optB88-vdW//rev-vdW-DF2 run on Al(CH3)3 on acac-precovered Rh(211) (1.7 acac/nm²), 1.78 nm² cell, acac: acetylacetonate (remark: the same calculation in rev-vdW-DF2 missed its lab check on clean surfaces; an adsorbed state may be short-lived; it may split as it lands) finished: binding energy to the surface (negative if bound) = -2.55 eV
LAK ΔSCF on r2SCAN geometries run on TiN(111)/orthorhombic Hf0.5Zr0.5O2/TiN(111) stack with 5.6 additional O atoms per nm², O atom (bonded to 2 Hf at 2.03 to 2.16 Å and 1 Zr at 2.05 Å; 2.9 Å from the defect's centre; 4.2 Å into the orthorhombic Hf0.5Zr0.5O2 from the electrode's outer plane that the polarization points away from) at Al on Zr's site (3.1 Å into the orthorhombic Hf0.5Zr0.5O2 from the electrode's outer plane that the polarization points away from) in a stack (remark: atoms' shifts narrowly missed their lab check; one small model of the interface; the oxide has a head-to-head domain wall) finished: O 1s BE shift vs. the same atom without the defect = -0.47 eV
HSE06-D3(BJ)//r2SCAN+rVV10 with a ωB97M-V cluster correction run on dimer-reconstructed Si(100)-(2×1) surface with each dimer atom capped by one F, etch step (*Si)2(*SiF)SiF + F(g) → (*Si)(*SiF)SiF2 + *Si• (F• breaking the Si-Si back bond; biaxially strained by -2%), 1.14 nm² cell (remark: not checked against measurements; its electronic state is in doubt) finished: ΔE from the separated reactants to the product = -3.44 eV
TASK run on Si vacancy near the interface of nitrided SiO2 on Si(110), 2.7 Å into the Si from interface 1, at a site bonded to 4 Si (remark: one site in one model; one charge is only metastable; the defect moves or rebonds away from this site; includes a wider rearrangement of the stack; its rebonding leaves an atom further out short of a bond; the same calculation in HSE06 missed its lab check) finished: (0/-1) charge transition level above the Si VBM = 1.19 eV
PBEsol on rescaled r2SCAN geometries run on RuTi in Pm-3m, V_Ti–O complex, O next to 1 Ru and 4 Ti, one Ru atom moved from its own site to a site of Ti, including the vacancy's formation, O taken from O2 gas, removed Ti referred to the pure element (remark: not checked against measurements) finished: E_sol (no ZPE) = 0.80 eV, E_sol incl. r2SCAN ZPE = 0.84 eV
LDA on r2SCAN+rVV10 geometries run on a free-standing (-111) film of 6 cation layers cut from monoclinic (P21/c) HfO2, with 2 H2O taken up on each face, doped with 1 Ti for Hf per 44 Å² cell, dopants in the second cation layer (remark: not checked against measurements) finished: dissolution energy of rutile TiO2 with displaced host cations forming monoclinic HfO2 = 0.313 eV per Ti
r2SCAN with a full core hole run on amorphous InGaZnO4 generated with a cooling rate of 270 K/ps, O atom (of a hydroxyl; neighbours Ga at 1.89 Å (which has 5 O), In at 2.27 Å (6 O), Ga at 2.31 Å (5 O); H at 1.002 Å; 1.0 Å from the defect) at interstitial H (charge +1; as a hydroxyl; nearest metals Ga at 2.5 Å, Ga at 2.6 Å, Ga at 2.7 Å, In at 2.8 Å and Zn at 2.8 Å), 1 eV broadening, energy scale calibrated to ZnO's measured peak (remark: such values missed their lab check; a learned potential made the glass) finished: photon energy at which the O K-edge absorption cross section first reaches 0.25 Mb = 533.81 eV, intensity-weighted mean energy of the O K-edge absorption (528–548 eV) = 539.55 eV, 1st peak energy in O K-XANES (of 2 peaks) = 535.4 eV, absorption peak position E_peak at the O K edge (peak 2 of 2) = 538.9 eV
DD-RSH-CAM run on hexagonal germania, platinum substitutional on germanium (Pt_Ge) (remark: a further charge may be stable) finished: minimum stable charge state = -4 e